Calculated properties

formula	system	theory	remark	result
three-step thermal ALD of Ru on the Ru(0001) surface with sequential RuF5, NH3 and H2 exposures	doses: 10 Pa for 2 s then 100 Pa for 10 s then 100 Pa for 10 s, with 5 s purges	a mean-field microkinetic model on r2SCAN+rVV10//rev-vdW-DF2 (worse than guessing on published processes)	this model missed its lab check; self-limited growth; the outcome rests on a by-product's vapour pressure, which is very unsure	net Ru deposition per ALD cycle at 200 °C 3.8 atoms/nm²
RuSi growth by thermal ALD on CsCl-type RuSi(110) with Ru/Si termination (RuF5 pulsed first, Si2H6 second)	doses: 10 Pa for 2 s then 100 Pa for 10 s, with 5 s purges	a mean-field microkinetic model on optB88-vdW//rev-vdW-DF2 (worse than guessing on published processes)	this model missed its lab check; saturation is unsure, as dense layers rebuild the surface; self-limited growth, off the film's composition; the amount may depend on the film's assumed reach; the outcome rests on a by-product's vapour pressure, which is very unsure	net Ru deposition per ALD cycle at 200 °C 19 atoms/nm²; net Si deposition per ALD cycle at 200 °C 28 atoms/nm²